Calculated properties

When an In atom (neighbours O at 2.01, 2.07, 2.14, 2.16 and 2.36 Å; nearest metal Ga at 3.29 Å; 4.99 Å from the defect) at an O vacancy (charge +1; the missing O was bonded to 1 In and 2 Ga; nearest metals Ga at 1.9 Å, In at 2.2 Å, Ga at 2.6 Å, Zn at 3.2 Å and Zn at 3.3 Å) in low-density a-InGaZnO4 (ρ = 4.75 g/cm³) is calculated with LAK on r2SCAN geometries (remark: a learned potential made the glass; this form is never the stable one in HSE06), the s-projected atomic spin population (PAW sphere) is 0.005 electrons, the np↑ − np↓ within the atomic PAW sphere is 0.003 electrons and the local d spin magnetization in the PAW sphere is 0.001 electrons.